Calculated properties

LAK on r2SCAN geometries gives an O atom (bonded to 1 In and 2 Ga; 3.23 Å from the defect) at an O vacancy holding one H (charge +1; as H on metal; the missing O was bonded to 2 In and 1 Zn; nearest metals In at 2.0 Å, In at 2.2 Å, Zn at 2.6 Å, Ga at 3.4 Å and Ga at 3.6 Å) in InGaZnO4 (amorphous) (remark: such values missed their lab check; a learned potential made the glass; includes a lasting rearrangement of the glass) a nuclear quadrupole coupling constant C_Q of ¹⁷O of 4.98 MHz.